Simulation summary

LiMgCrVO₄ (P2/m) by r²SCAN+U → volume 9.2 Å³/atom